DFT results

[r²SCAN] amorphous In-Zn-O with In:Zn = 5:1, O atom (bonded to 3 In and 1 Zn at 1.97 to 2.29 Å), defect-free, quenched sample 5 (remark: such values missed their lab check; a learned potential made the glass): ¹⁷O quadrupole coupling constant (C_Q) = 0.90 MHz, η_Q = 0.81
[HSE06] sphalerite TeZn, Sb_Zn, net spin 1 μB at charge +2 and 0 μB at charge +1: (2+/+) thermodynamic transition level above the valence band edge = 0.11 eV, (2+/+) thermodynamic transition level below the conduction band edge = 2.13 eV
[r2SCAN+rVV10] monoclinic BiSbTe3 in P2/m, No. 10, As_Bi, an ordered alloy: minimum As–Te interatomic distance in charge state 0 = 2.78 angstrom, off-centre displacement of the As atom at charge 0 = 0.01 angstrom
[HSE06] diamond cubic Si in Fd-3m, Se on Si's site next to interstitial F, charge 0, spin 1/2, about Cs symmetry, nucleus: Si with 4 Si at 2.36 Å, 4.46 Å from the atom with the most spin, mean of 6 alike (remark: probably depends on the cell's size; sensitive to the k-mesh; the isotropic part lacks core polarization): isotropic HFCC of ²⁹Si = -19.3 MHz, silicon-29 dipolar hyperfine coupling constant (A∥ − A_iso)/2 = -0.13 MHz
[optB86b-vdW on r2SCAN geometries] ScAl in Pm-3m, Co migration by the vacancy mechanism, on Al's site, paired with a vacancy of Al (remark: not checked against measurements; the whole cell distorts, so it may depend on the cell's size; an upper bound; activation energies built on it missed their lab check): activation energy for migration in three dimensions = 2.43 eV, peak energy of the highest impurity–vacancy exchange step, measured from the most strongly bound impurity–vacancy pair = 2.16 eV
[rev-vdW-DF2] Rh(CH2CHCH)(CO)2* → Rh(CO)2* + CH2CHCH* on Rh(100) (remark: this method missed its lab check): energy barrier for the surface reaction from the adsorbed initial state = 0.20 eV
[HSE06 on r2SCAN geometries] non-crystalline In–Ga–Zn oxide with [In]:[Ga]:[Zn] = 1:3:2, Ga atom (bonded to 4 O; 3.57 Å from the defect) at interstitial H (charge +1; as a hydroxyl; nearest metals Ga at 2.4 Å, Zn at 2.6 Å, In at 3.0 Å, Ga at 3.1 Å and Zn at 3.3 Å) (remark: such values missed their lab check; a learned potential made the glass): C_Q (e²qQ/h) of ⁷¹Ga = -21.5 MHz
[B3LYP-D4/C-PCM with no outer waters] [Ru(C2O4)2(H2O)2]²⁻ dianion in the aqueous phase, octahedral, singlet, ligand bound by 4 carboxyl O; ligand, in any protonation state: oxalate: O-H bond distance (most positive H) = 0.971 angstrom, E_ZPE = 269.8 kJ/mol, CN_Ru = 6
[r²SCAN] amorphous In-Ga-O with In:Ga = 1:5, O atom (bonded to 3 Ga; 3.76 Å from the defect) at interstitial H (charge +1; as a hydroxyl; nearest metals Ga at 2.5 Å, In at 2.6 Å, Ga at 2.6 Å, In at 2.6 Å and Ga at 2.7 Å) (remark: not checked against measurements; a learned potential made the glass; without the cell's charged background, about 0.2 eV higher per unit of positive charge; with the core hole its sign may differ): initial-state chemical shift of the O 1s binding energy from its mean in the defect-free film = 0.23 eV, initial-state ΔBE(O 1s) vs. the same atom without the defect = 0.11 eV
[r2SCAN on r2SCAN+rVV10 geometries] α-cristobalite SiO2(101) slab with a surface F density of 4.9 atoms/nm², reacted ZrCp(NMe2)3 (split into C9H17FN2Zr (with F from the slab, with no bond to the surface) and C2H6N (on Si)), coverage 0.61 per nm² (remark: other products may be lower): change in the vacuum energy level from the adsorbate-free to the adsorbate-covered surface = -0.80 eV
[r²SCAN] non-crystalline In–Ga–Zn oxide with [In]:[Ga]:[Zn] = 1:4:1, Ga atom (bonded to 4 O at 1.81 to 1.89 Å) (the 2nd highest in coupling of 4 such), defect-free, quenched sample 3 (remark: such values missed their lab check; a learned potential made the glass): C_Q (e²qQ/h) of ⁷¹Ga = 21.5 MHz, η_Q = 0.38
[HSE06 on r2SCAN geometries] amorphous In-Ga oxide (In:Ga = 2:1), In atom (bonded to 5 O at 2.07 to 2.22 Å), defect-free, quenched sample 3 (remark: such values missed their lab check, which had only other elements; a learned potential made the glass): ¹¹⁵In quadrupolar coupling constant C_Q = -169 MHz
[B3LYP-D4/C-PCM] the third transition state in the aqueous cleavage of the Si-N bond of SiF3-N(SiH3)2 (a cluster model of silicon nitride) by HF2⁻, no further explicit waters, etchant at 1 mol/L, associative path; at this point: Si-N breaks: distance between the central Si and the leaving N = 3.257 angstrom, imaginary frequency magnitude = 54 cm-1
[TASK on r2SCAN geometries] BP (F-43m) with Si on 3.12% of the P sites (1.3×10²¹ cm⁻³), periodic array of neutral dopants, at the undoped r2SCAN lattice, no spin-orbit coupling (remark: not checked against measurements): Fermi level position below the valence band maximum = 0.381 eV, CBM position above E_F = 1.768 eV
[DD-PBE0 on HSE06 geometries] β-Ga2O3 in C2/m, In on Ga's site next to Zn on Ga's site, charge 0, spin 1/2, on the Ga site with 4 O at a mean 1.84 Å and the Ga site with 6 O at a mean 2.00 Å, about Cs symmetry, nucleus: In with 6 O at 2.07 to 2.20 Å, part of the defect, 3.7 Å from the atom with the most spin: C_Q(¹¹⁵In) = 123 MHz, net unpaired spin inside the atomic Voronoi polyhedron = 0.000 electrons
[r²SCAN] cubic SrTiO3 (Pm-3m) with a 12.5% La fraction on the Sr sublattice (2.1×10²¹ cm⁻³), periodic array of neutral dopants, at the undoped r2SCAN lattice, no spin-orbit coupling (remark: the same calculation in HSE06 missed its lab check; forms that distort the whole host were lower): calculated band gap change of the undoped host at the same electron concentration in a jellium background = 0.177 eV, electron optical effective mass (undoped host, same electron concentration, jellium background) = 0.790 m₀, intraband plasma frequency of the pure host at equal electron doping with a homogeneous neutralizing background = 1.91 eV